First-principles data

* monoclinic dilithium naphthalenedicarboxylate (C12H6Li2O4) (P21/c): r2SCAN+rVV10 shifted to the HSE06 gap refractive index (589 nm, 30° from c) 1.65, refractive index for 589 nm light polarised parallel to the b-axis 1.98, n (λ = 589 nm, E at 20° to a) 2.36
* monoclinic C4H6O2N2 (Pc): r2SCAN+rVV10 shifted to the HSE06 gap refractive index for 589 nm light polarised parallel to the b-axis 1.55, refractive index (589 nm, 11° from c) 1.55, n (λ = 589 nm, E at 46° to a) 1.74
* monoclinic Ge1 O1 Rb2 S1 Se1 (C2/m): r2SCAN+rVV10 shifted to the HSE06 gap refractive index for 589 nm light polarised parallel to the b-axis 1.78, refractive index (589 nm, 53° from c) 1.89, n (λ = 589 nm, E at 12° to a) 2.06
* monoclinic C12H12B2N4 (P21/c): r2SCAN+rVV10 shifted to the HSE06 gap refractive index for 589 nm light polarised parallel to the b-axis 1.67, n (λ = 589 nm, E at 20° to a) 1.88, refractive index (589 nm, 20° from c) 2.32
* CuCr2(P2O7)2 (P21/c): r2SCAN+U shifted to the HSE06 gap refractive index for 589 nm light polarised parallel to the b-axis 1.68, refractive index n for 589 nm light polarised nearly normal to the b–c plane 1.68, refractive index (589 nm, 9° from c) 1.72
* POCl3 (Pnma): r2SCAN+rVV10 shifted to the HSE06 gap index of refraction for a-polarized light (589 nm) 1.68, refractive index for 589 nm light polarised parallel to the b-axis 1.74, index of refraction for c-polarized light (589 nm) 1.72
* anti-K2NiF4-type Ca4Bi2O: r2SCAN+rVV10 shifted to the HSE06 gap real part of the refractive index at 589 nm with the electric field perpendicular to c 3.66, index of refraction for c-polarized light (589 nm) 3.40
* LiPdGaO4 (Imma): r2SCAN shifted to the HSE06 gap index of refraction for a-polarized light (589 nm) 2.25, refractive index for 589 nm light polarised parallel to the b-axis 2.45, index of refraction for c-polarized light (589 nm) 2.36
* trigonal calcium yttrium plutonium oxide (CaYPuO6) (P-31c): r2SCAN shifted to the HSE06 gap real part of the refractive index at 589 nm with the electric field perpendicular to c 2.29, index of refraction for c-polarized light (589 nm) 2.09
* triclinic C8H8CuF6N4Sb (P-1): r2SCAN+rVV10 shifted to the HSE06 gap refractive index at 589 nm for light polarized at 15° to b 1.64, n (λ = 589 nm, E at 34° to a) 1.88, refractive index (589 nm, 8° from c) 1.98
* trigonal barium strontium arsenide (BaSr2As2) (P-3m1): r2SCAN+rVV10 shifted to the HSE06 gap real part of the refractive index at 589 nm with the electric field perpendicular to c 3.08, index of refraction for c-polarized light (589 nm) 3.07
* trigonal palladium plutonium oxide (Pd2PuO6) (P-31m): r2SCAN shifted to the HSE06 gap real part of the refractive index at 589 nm with the electric field perpendicular to c 3.06, index of refraction for c-polarized light (589 nm) 3.09
* monoclinic potassium gallium selenide (K3GaSe3) (P21/c): r2SCAN+rVV10 shifted to the HSE06 gap refractive index for 589 nm light polarised parallel to the b-axis 2.12, n (λ = 589 nm, E at 53° to a) 2.12, refractive index (589 nm, 16° from c) 2.17
* monoclinic I2 S3 U2 (C2/m): r2SCAN+rVV10 shifted to the HSE06 gap refractive index for 589 nm light polarised parallel to the b-axis 2.77, n (λ = 589 nm, E at 4° to a) 2.93, refractive index at 589 nm nearly normal to the ab plane 3.38
* (SCl3)(AsF6) (P212121): r2SCAN+rVV10 shifted to the HSE06 gap index of refraction for a-polarized light (589 nm) 1.62, refractive index for 589 nm light polarised parallel to the b-axis 1.74, index of refraction for c-polarized light (589 nm) 1.72
* rhombohedral gadolinium ruthenium iodide (Gd7RuI12) (R-3): r2SCAN+rVV10 shifted to the HSE06 gap real part of the refractive index at 589 nm with the electric field perpendicular to c 2.49, index of refraction for c-polarized light (589 nm) 2.19
* orthorhombic potassium uranium chloride (K2UCl5) (Pnma): r2SCAN+U shifted to the HSE06 gap index of refraction for a-polarized light (589 nm) 1.76, refractive index for 589 nm light polarised parallel to the b-axis 1.79, index of refraction for c-polarized light (589 nm) 1.77
* monoclinic Na2 O12 Se4 Zn3 (C2/c): r2SCAN shifted to the HSE06 gap refractive index n for 589 nm light polarised nearly normal to the b–c plane 1.76, refractive index (589 nm, 6° from c) 1.84, refractive index for 589 nm light polarised parallel to the b-axis 1.86
* HoPtF7 (P21/c): r2SCAN shifted to the HSE06 gap refractive index for 589 nm light polarised parallel to the b-axis 1.64, refractive index at 589 nm nearly normal to the ab plane 1.64, n (λ = 589 nm, E at 9° to a) 1.65
* triclinic C15H17N3O3S (P-1): r2SCAN+rVV10 shifted to the HSE06 gap refractive index at 589 nm for light polarized at 36° to b 1.56, refractive index (589 nm, 34° from c) 1.91, n (λ = 589 nm, E at 28° to a) 2.79
* monoclinic rubidium thallium tantalum bromide (RbTl2TaBr8) (P2/m): r2SCAN+rVV10 shifted to the HSE06 gap refractive index n for 589 nm light polarised nearly normal to the b–c plane 2.30, refractive index (589 nm, 6° from c) 2.86, refractive index for 589 nm light polarised parallel to the b-axis 3.10
* K2Eu(CO3)2 (R-3m): r2SCAN shifted to the HSE06 gap real part of the refractive index at 589 nm with the electric field perpendicular to c 1.71, index of refraction for c-polarized light (589 nm) 1.55
* K3ScSb2 (Ibam): r2SCAN+rVV10 shifted to the HSE06 gap index of refraction for a-polarized light (589 nm) 2.90, refractive index for 589 nm light polarised parallel to the b-axis 3.02, index of refraction for c-polarized light (589 nm) 3.89
* monoclinic cesium rubidium thallium bromide (CsRb2Tl3Br6) (C2/m): r2SCAN+rVV10 shifted to the HSE06 gap refractive index (589 nm, 37° from c) 1.91, refractive index for 589 nm light polarised parallel to the b-axis 1.92, n (λ = 589 nm, E at 50° to a) 1.92